β-Si3N4(0001) with 6.0 × 10¹⁴ OH/cm² and 6.0 × 10¹⁴ NH/cm², etch step (*N)2(*NH)SiF + HF(g) → (*N)(*NH)SiF2 + *NH (HF breaking the Si-N back bond (to *N)), 1.50 nm² cell; transition-state theory on rev-vdW-DF2//r2SCAN+rVV10 (remark: r2SCAN+rVV10 missed its lab check on barriers; the saddle may be that of another motion; the surface is metastable, as it has a lower form); log10 of the reaction rate per free site in s⁻¹ from the gas phase at 1 Torr and 25 °C: -11.2; log10 of the reaction rate per free site in s⁻¹ from the gas phase at 1 Torr and 250 °C: -5.6; log10 of the reaction rate per free site in s⁻¹ from the gas phase at 1 Torr and 600 °C: -2.6; log10 of the forward rate constant (s⁻¹) at 25 °C, starting from the adsorbed reactant: -8.9; log10 of the forward rate constant (s⁻¹) at 250 °C, starting from the adsorbed reactant: -0.2; log10 of the forward rate constant (s⁻¹) at 600 °C, starting from the adsorbed reactant: 4.5
InGaZnO4 (amorphous, quench rate = 270 K/ps), O atom (bonded to 1 Ga and 3 Zn; 3.25 Å from the defect) at interstitial H (charge +1; as a hydroxyl; nearest metals Zn at 2.2 Å, Ga at 2.4 Å, Zn at 2.6 Å, Zn at 2.7 Å and In at 2.7 Å); DFT (r2SCAN) (remark: not checked against measurements; a learned potential made the glass; without the cell's charged background, about 0.2 eV higher per unit of positive charge; with the core hole its sign may differ); initial-state ΔBE(O 1s) vs. the O mean in the defect-free film: 0.28 eV; initial-state ΔBE(O 1s) vs. the same atom without the defect: 0.10 eV
Mn solute at the Cu(111)∥bcc-Ta(110) CSL interface, one solute atom per 0.78 nm², matched at 14:10 surface cells, rotated by 10.2°, Ta strained by 3.1% and -2.7%; DFT (PBEsol) (remark: the same calculation in r2SCAN missed its lab check; an idealized interface, with no sites tried inside the Ta; the conductor would break within itself first); ΔW_sep per solute atom (Rice-Wang), solute on the Ta fracture surface, negative for embrittlement: 0.55 eV
isolated system of one neutral oxygen atom and one neutral magnesium atom, lowest electronic state found, positive if the Mg end is positive; scalar-relativistic r2SCAN; dipole moment at R = 1.3 Å: 4.05 D; dipole moment at R = 1.4 Å: 4.90 D; dipole moment at R = 1.5 Å: 5.43 D
amorphous Ta2O5 with 4.7 OH/nm², reaction OH* + EtOH → OEt* + H2O (EtOH = ethanol), 1.27 nm² cell, gas at 10 Pa; transition-state theory on ωB97M-V//r2SCAN+rVV10 (remark: not checked against measurements; one patch of a glass that a learned potential made; the slab has a lower form); Ea for desorption of the gaseous product (Arrhenius, 250 °C): 0.52 eV; log10 k in s⁻¹ for the product desorption step at 250 °C: 10.7
an extra Mo atom in amorphous W50Si20N30, relaxed from the largest voids, mean over sites; PBEsol on r2SCAN geometries (remark: not checked against measurements; a learned potential made the glass; the glass settled further at some sites); formation energy in the Mo-rich limit (bulk Mo reference): 0.19 eV
superlattice built from repeated rutile TiO2/ZrO2 (100) bilayers, 1 and 3 cation planes in turn, stress-free, space group P2; r2SCAN+rVV10 (remark: not checked against measurements); average bond length dav of Ti: 1.902 Å; length of the shortest bond to any titanium atom: 1.834 Å; ECoN(Ti): 4.4; max. Ti displacement from ideal site: 0.28 Å; average bond length dav of Zr: 2.097 Å; length of the shortest bond to any zirconium atom: 2.083 Å
the gas-phase dissociative ionization e⁻ + CH2FCHF → CHF=CHF + H⁺ + 2 e⁻, parent molecule: 1,2-difluoroethyl radical; ωB97M-V//ωB97X-D3(BJ) (remark: not checked against measurements); thermodynamic threshold energy at 0 K: 15.07 eV
CH3CH2OH on the (111) surface of rhodium precovered with 9.9 CO species per nm², 1.01 nm² cell; rev-vdW-DF2 (remark: this method missed its lab check on clean surfaces); adsorption energy ΔE_ads (exothermic negative): -0.77 eV; shift in adsorption energy vs. the clean surface (positive if weaker): -0.01 eV
gaseous Rh(NMe2)3, name: tris(dimethylamido)rhodium; binary-encounter-Bethe (BEB) theory on Hartree-Fock orbitals with an ωB97M-V threshold (remark: not checked against measurements; Hartree-Fock's electronic state may differ from DFT's); k_ion (Maxwellian electrons, kBT = 2 eV): 1.3e-15 m³/s; k_ion (Maxwellian electrons, kBT = 3 eV): 7.6e-15 m³/s; k_ion (Maxwellian electrons, kBT = 5 eV): 4.1e-14 m³/s; k_ion (Maxwellian electrons, kBT = 10 eV): 2e-13 m³/s
Ti substituting for Rh at the Σ5 (310)[001] symmetric tilt grain boundary in CsCl-type RhAl, substituting on the most open Rh site, one solute atom per 0.84 nm²; DFT (r2SCAN) (remark: not checked against measurements); segregation energy relative to a substitutional site in bulk RhAl (negative = favorable segregation): -1.47 eV
indium zinc oxide (amorphous, 1 In per 3 Zn), In atom (bonded to 5 O at 2.04 to 2.46 Å), defect-free, quenched sample 2; DFT (r2SCAN) (remark: such values missed their lab check, which had only other elements; a learned potential made the glass); QCC C_Q for In-115: -214 MHz; EFG asymmetry parameter η: 0.78
gaseous FeCpMe(CO), name: carbonyl(cyclopentadienyl)(methyl)iron; ωB97X-D3(BJ); Hirshfeld spin population on CH₃: -0.03; spin population (Hirshfeld) of coordinated CO: -0.03
isolated system of one neutral scandium atom and one neutral gallium atom, lowest electronic state found, relative to the separate atoms; scalar-relativistic Hartree-Fock (remark: not checked against measurements); interatomic potential at 0.2 Å: 11870.0 eV; interatomic potential at 0.25 Å: 7220.2 eV; interatomic potential at 0.3 Å: 4665.2 eV; interatomic potential at 0.35 Å: 3187.6 eV; interatomic potential at 0.4 Å: 2280.2 eV; interatomic potential at 0.45 Å: 1649.5 eV
clean Co(0001), reaction MoO2Cl2 → MoOCl2* + O*, 0.84 nm² cell; r2SCAN+rVV10 (remark: this method missed its lab check on barriers); activation barrier from the adsorbed state: 0.75 eV; TS energy relative to separated reactants: -2.00 eV
cyclo[CH(SiH)CHCHCHCH] adsorbed on Ni/Si-terminated NiSi(111); rev-vdW-DF2; length of the longest C-C bond within the adsorbed species: 1.55 Å
amorphous 4:2:3 indium-gallium-zinc oxide, In atom (bonded to 4 O; to 5 O without the defect; 2.22 Å from the defect) at an O vacancy (charge +2; the missing O was bonded to 1 In, 1 Ga and 1 Zn; nearest metals Zn at 2.2 Å, In at 2.2 Å, Ga at 2.3 Å, Zn at 3.3 Å and In at 3.4 Å); LAK on r2SCAN geometries (remark: such values missed their lab check, which had only other elements; a learned potential made the glass); QCC C_Q for In-115: 272 MHz
SrTiO3 (perovskite, 8 f.u. cell, 4 Ba in place of Sr), one quasi-random cell, (001) film clamped to the lattice of SrMoO3, space group Cc, pseudocubic axes a ≤ b; DFT (LDA) (remark: not checked against measurements; for one orientation of the dopants; the cell is polar, so this may be a frozen ferroelectric's response; omits the quantum motion that keeps real SrTiO3 non-polar; includes local shifts around the defects); P_ionic from formal oxidation states: 14.9 μC cm⁻²
the aqueous cleavage of the Ge-O bond of GeH2(SiH3)-OH (a cluster model of SiGe) by HF2⁻, 3 further explicit waters, etchant at 1 mol/L, an alternative to the lowest path found, associative path; PBE0-D3(BJ)/SMD//B3LYP-D4 (remark: this method missed its lab check; rough, as a constrained structure stands in for a saddle); Gibbs free energy of activation ΔG‡ at 25 °C for the greatest climb from the reactants or any previously reached minimum: 52.7 kJ/mol
diamond-cubic Ge (Fd-3m), N on Ge's site next to a vacancy of Ge, net spin 1 μB at charge 0 and 0 μB at charge -1; DD-r2SCAN (remark: the spin is unsure; a lower electronic state was found; depends on the cell's size; such values missed their lab check); FWHM at 0 K of the luminescence from electron capture by a centre of charge 0: 0.07 eV; 0 K emission peak width (FWHM) for capture of a VBM hole by the -1 charge state: 0.05 eV
V_O–N complex near the a-SiO2/a-InGaZnO4 interface, model 2, 5.7 Å into the amorphous SiO2 from interface 1; DFT (r2SCAN) (remark: one site in one model; shallow levels aren't counted); charge state stable throughout the band gap of amorphous InGaZnO4: 0.00 e
indium zinc oxide (amorphous, 2 In per 1 Zn), O atom (bonded to 4 In; 3.04 Å from the defect) at interstitial H (charge -1; as a hydroxyl; nearest metals In at 2.3 Å, Zn at 2.3 Å, In at 2.4 Å, In at 2.5 Å and In at 2.9 Å); HSE06 on r2SCAN geometries (remark: such values missed their lab check; a learned potential made the glass; it may ionize in a larger cell; metals trap two of the electrons, and in HSE06 such forms are almost never as stable as charge +1; includes a lasting rearrangement of the glass); ¹⁷O C_Q: -1.95 MHz
interstitial N in a stack of orthorhombic Hf0.5Zr0.5O2 between W(001) electrodes, 1.5 Å from the electrode's outer plane at interface 1, 7.5×10¹³ per cm²; DFT (PBEsol) (remark: one site in one model; not checked against measurements); formation energy with the electron reservoir at the electrode Fermi level and N2 molecules as the atomic reservoir: -2.57 eV
isolated system of one neutral barium atom and one neutral mercury atom, lowest electronic state found, classical scattering by the repulsive part of the potential, by centre-of-mass energy; scalar-relativistic CCSD(T) (remark: not checked against measurements); MTCS at 100 eV: 6.13 Å²; MTCS at 300 eV: 3.99 Å²
gas-phase reaction Sr(acnac)2 → Sr(acnac) + acnac, acnac: 4-methylamino-3-penten-2-onato; a collision-limit estimate on r2SCAN-D4//PBE0-D3(BJ) (remark: not checked against measurements); log10 of the upper limit to the high-pressure-limit rate constant (s⁻¹) at 200 °C: -26.4; log10 of the upper limit to the high-pressure-limit rate constant (s⁻¹) at 300 °C: -18.2; log10 of the upper limit to the high-pressure-limit rate constant (s⁻¹) at 400 °C: -12.5
Ta (Im-3m), impurity-diffusion jump of one antimony atom into a neighboring tantalum vacancy, 2.86 Å jump with fractional vector 0.5, 0.5, 0.5; RPBE + a wind-force scattering model (remark: the same calculation in r2SCAN missed its lab check; its sign is often wrong in transition metals); wind effective charge–resistivity product K for current along the hop direction (negative if the atom is pushed with the electrons): 114 μΩ cm
HF adsorbed on the clean IrO2(110) surface, coverage 0.83 per nm², reacted: split into F (on Ir) and H (on O), 1 F-H bond opened; rev-vdW-DF2 (remark: the same calculation in r2SCAN+rVV10 missed its lab check; the thin slab distorts); E_ads for reactive adsorption from the gas phase (negative if exothermic): -2.07 eV
fcc Rh(111) / ~10 Å melt-quenched Ti3SiN4 / fcc Rh(111) junction, the lowest in energy of 3 small samples, listed from the bottom up, close-packed rows parallel, the two leads aligned; DFT (PBEsol) (remark: the same calculation in r2SCAN missed its lab check; a learned potential made the glass); W_sep (rigid) at the weakest rigid cut: 4.13 J/m^2; relaxed work of separation at the weakest rigid cut: 3.94 J/m^2; unrelaxed work of separation of the lower Rh/Ti3SiN4 interface: 4.63 J/m^2; rigid W_sep between the Ti3SiN4 and the upper Rh: 5.18 J/m^2
SiH2CH3 on the Si-terminated (10-12) surface of TaSi2; rev-vdW-DF2; q_ads (Bader): -0.41 e; adsorbate-induced work function change, one adsorbate per 1.53 nm²: -0.27 eV; maximum harmonic vibrational wavenumber of the adsorbate: 3032 1/cm
amorphous 1:1:4 indium-gallium-zinc oxide, Ga atom (bonded to 4 O at 1.82 to 1.88 Å) (the higher in coupling of 2 such), defect-free, quenched sample 4; HSE06 on r2SCAN geometries (remark: such values missed their lab check; a learned potential made the glass); gallium-71 quadrupolar coupling C_Q: 13.8 MHz
6-atom Ag cluster on Ru(0001), with a full layer of H in fcc hollows, lowest form found, unreacted with the surface; r2SCAN+rVV10 (remark: this method missed its lab check); cluster binding energy per atom vs. separated adatoms on the surface (positive = bound): 0.42 eV; energy to remove one atom from the cluster as an isolated adatom: 0.49 eV; energy per atom relative to the bulk metal: 0.76 eV; Eb = (E_slab + n E_atom − E_cluster/slab)/n: 2.41 eV; fragmentation energy into adsorbed clusters of 4 and 2 atoms: 0.72 eV; fragmentation energy into adsorbed clusters of 3 and 3 atoms: 0.68 eV
thermal ALD of TiSi2 on Si-terminated C54-TiSi2(111) from TiF4, then Si2H6, doses: 10 Pa for 2 s then 100 Pa for 10 s, with 5 s purges; a mean-field microkinetic model on r2SCAN+rVV10//rev-vdW-DF2 (worse than guessing on published processes) (remark: this model missed its lab check; some by-products' volatility is assumed; saturation is unsure, as dense layers rebuild the surface; self-limited growth); net Si growth per cycle at 300 °C: 1.7 atoms/nm²; net Ti growth per cycle at 300 °C: 0.86 atoms/nm²